Calculated properties

Task: estimate the r²SCAN+rVV10 result for the reaction HF(g) → HF(surface, split or whole) on 1.9 HF/nm² adsorbed on hydroxylated monoclinic ZrO$_2$(001) with an initial bridging-OH coverage of 7.5 nm⁻² (cell area 1.07 nm²) (remark: not checked against measurements).
Answer: integral reaction energy at this coverage, averaged from zero coverage -1.64 eV and mean differential reaction energy over the coverage step from 0.9 per nm² to this coverage -1.73 eV